Ag₃ThI₂Cl₆ (space group No. 12) by r2SCAN+rVV10 → net magnetization 0.04 Bohr magnetons per atom
Ta6W5Ga (space group Immm) by DFT (r2SCAN) → elastic constant C<sub>11</sub> 376 GPa, elastic constant C<sub>12</sub> 183 GPa, elastic constant C<sub>13</sub> 169 GPa, elastic constant C<sub>22</sub> 372 GPa, elastic constant C<sub>23</sub> 181 GPa, elastic constant C<sub>33</sub> 369 GPa
BaIrAl<sub>4</sub> (space group Pmma, No. 51) by DFT (r2SCAN) → V<sub>zz</sub>(Ba) -7.92 ×10²¹ V/m², barium electric field gradient (EFG) asymmetry parameter 0.64, modulus of the barium nuclear quadrupole coupling e²Qq/h 45.2 MHz, maximum barium nuclear quadrupole resonance (NQR) frequency 24.1 MHz
Ac<sub>3</sub>MoN<sub>5</sub> (space group I4/mcm, No. 140) by DFT (r2SCAN) → V<sub>zz</sub>(Mo) -2.23 ×10²¹ V/m², molybdenum electric field gradient (EFG) asymmetry parameter 0.00, modulus of the molybdenum nuclear quadrupole coupling e²Qq/h 1.18 MHz, maximum molybdenum nuclear quadrupole resonance (NQR) frequency 0.355 MHz
Cs3PmSb2O6 (space group P-3m1) by DFT (r2SCAN) → V<sub>zz</sub>(Sb) -29.1 ×10²¹ V/m², antimony electric field gradient (EFG) asymmetry parameter 0.00, modulus of the antimony nuclear quadrupole coupling e²Qq/h 383 MHz, maximum antimony nuclear quadrupole resonance (NQR) frequency 115 MHz, V<sub>zz</sub>(O) 8.04 ×10²¹ V/m², oxygen electric field gradient (EFG) asymmetry parameter 0.02
Sc4Mg (space group I4/m) by DFT (r2SCAN) → J<sub>s</sub> 0.29 T, spin polarization P at the Fermi energy 4 %
MgAu<sub>2</sub>Zn<sub>2</sub> (space group I4/mmm, No. 139) by DFT (r2SCAN) → electronic density of states at the Fermi level N(E<sub>F</sub>) 0.28 per eV per atom
YPd<sub>4</sub>CuIn<sub>2</sub> (space group R-3m, No. 166) by DFT (r2SCAN) → abs. cross section per particle volume (small sphere in water, 400–700 nm) 25 μm²/μm³, abs. cross section per particle volume (small sphere in water, 700–1350 nm) 4.9 μm²/μm³
CoMnS2 (space group P-4m2) by hybrid DFT (HSE06) → computed smallest direct gap 2.46 eV
Ni2CrSe4 (space group P-1) by DFT (r2SCAN) → Ni–Se nearest-neighbor distance 2.39 Å, Cr–Se nearest-neighbor distance 2.51 Å
MnAuTe<sub>2</sub> (space group R-3m, No. 166) by r2SCAN with spin–orbit coupling → MAE density 4.41 MJ/m³, magnetic anisotropy energy (MAE) 3.1 meV per magnetic atom
Cs4Rb3KBr8 (space group R-3m) by r2SCAN+rVV10 → enthalpy of formation -1.99 eV per atom
Na<sub>3</sub>Fe<sub>2</sub>SbO<sub>6</sub> (space group C2/m, No. 12) by r2SCAN+U → B/G 2.77, longitudinal speed of sound 5.71 km/s, transverse elastic wave velocity v<sub>t</sub> 2.82 km/s, average sound velocity 3.17 km/s, θ<sub>D</sub> 419 K, glass limit of κ<sub>lat</sub> 1.2 W m-1 K-1
V2CrPd8 (space group C2/m) by r2SCAN with spin–orbit coupling → MAE density 0.57 MJ/m³, magnetic anisotropy energy (MAE) 0.19 meV per magnetic atom
SrCaPd<sub>2</sub>Zn (space group Imm2, No. 44) by DFT (r2SCAN) → real permittivity ε′ at 633 nm -3.5, dielectric loss factor ε″ at 633 nm wavelength 8.6
Sc6Sn2ON (space group Fm-3m) by DFT (r2SCAN) → reflectivity for light of wavelength 450 nm 33 %, reflectivity for light of wavelength 550 nm 32 %, reflectivity for light of wavelength 633 nm 37 %, reflectivity for light of wavelength 650 nm 46 %
ScRu<sub>3</sub>Sn<sub>2</sub> (space group P-3m1, No. 164) by DFT (r2SCAN) → average Bader volume of Sc 9.6 Å^3, average Bader volume of Ru 18.6 Å^3, average Bader volume of Sn 16.0 Å^3
CaGeSi (space group R-3m, No. 166) by DFT (r2SCAN) → silicon electric field gradient (EFG) asymmetry parameter 0.00
BaSrGa<sub>3</sub> (space group Cmcm, No. 63) by DFT (r2SCAN) → number of 5p electrons per barium atom in filled states 5.9, normalized first moment of the occupied Ba 5p projected density of states about E<sub>F</sub> -14.04 eV, number of 4s electrons per gallium atom in filled states 1.2, normalized first moment of the occupied Ga 4s projected density of states about E<sub>F</sub> -6.15 eV, number of 4p electrons per gallium atom in filled states 2.7, normalized first moment of the occupied Ga 4p projected density of states about E<sub>F</sub> -1.90 eV
CH4N8O4 (space group Pc) by hybrid DFT (HSE06) → computed smallest direct gap 4.13 eV, computed fundamental gap including spin–orbit effects 4.11 eV
K4NiAs2 (space group R-3m) by r2SCAN+rVV10 → ∂E<sub>g</sub>/∂p -6.2 meV/GPa, computed bandgap volume deformation potential α<sub>V</sub> 0.11 eV, computed dE_g^dir/d ln V 0.00 eV, slope of ln(magnetic moment) vs. ln(volume) 0.04, bulk modulus 18.3 GPa
Ba2LaZn6 (space group P6/mmm) by DFT (r2SCAN) → interband ε<sub>2</sub> at 3 eV 6.1, interband ε<sub>2</sub> at 5 eV 4.7
Gd3AlO6 (space group Cmc21) by DFT (r2SCAN) → elastic constant C<sub>44</sub> 61.5 GPa, elastic constant C<sub>55</sub> 54.1 GPa, elastic constant C<sub>66</sub> 49.7 GPa
SrAcNiO<sub>4</sub> (space group I4mm, No. 107) by r2SCAN+U → abs(m<sub>spin</sub>) on Ni (SOC) 1.22 Bohr magnetons, net spin magnetic moment including spin–orbit interaction 1.00 μB per formula unit
KTc<sub>2</sub>O<sub>2</sub>F<sub>9</sub> (space group P2/c, No. 13) by hybrid DFT (HSE06) → computed bandgap energy 3.07 eV
Sc<sub>3</sub>Ni<sub>2</sub>Si<sub>4</sub> (space group C2/m, No. 12) by DFT (r2SCAN) → average Bader volume of Sc 10.9 Å^3, average Bader volume of Ni 14.6 Å^3, average Bader volume of Si 19.3 Å^3
Sc<sub>3</sub>NiGa<sub>3</sub> (space group C2/m, No. 12) by DFT (r2SCAN) → Ni–Ga nearest-neighbor distance 2.35 Å, shortest Ga–Ga distance 2.51 Å, Sc–Ga nearest-neighbor distance 2.82 Å
Li4GaOsO6 (space group C2) by DFT (r2SCAN) → Os–O nearest-neighbor distance 1.97 Å, Ga–O nearest-neighbor distance 1.99 Å, Li–O nearest-neighbor distance 2.05 Å
TiIrIn (space group C2/m, No. 12) by DFT (r2SCAN) → number of 3d electrons per titanium atom in filled states 2.8, normalized first moment of the occupied Ti 3d projected density of states about E<sub>F</sub> -2.60 eV, number of 5d electrons per iridium atom in filled states 8.0, normalized first moment of the occupied Ir 5d projected density of states about E<sub>F</sub> -3.21 eV, number of 5s electrons per indium atom in filled states 1.2, normalized first moment of the occupied In 5s projected density of states about E<sub>F</sub> -5.59 eV
Hf<sub>2</sub>Nb<sub>4</sub>C<sub>3</sub>As<sub>3</sub> (space group C2/c, No. 15) by DFT (r2SCAN) → electronic density of states at the Fermi level N(E<sub>F</sub>) 0.25 per eV per atom
BaSr<sub>8</sub>In<sub>2</sub> (space group C2/m, No. 12) by DFT (r2SCAN) → resistivity–mean free path product along the worst axis 77.9 ×10⁻¹⁶ Ω m², current spin polarisation P 11 %
SrGa<sub>2</sub>SnO<sub>6</sub> (space group R-3, No. 148) by DFT (r2SCAN) → distance to the convex hull 40 meV atom⁻¹, E<sub>coh</sub> 5.02 eV per atom, volumetric mass density 5.27 g/cc, spin-orbit-corrected formation energy per atom -2.243 eV per atom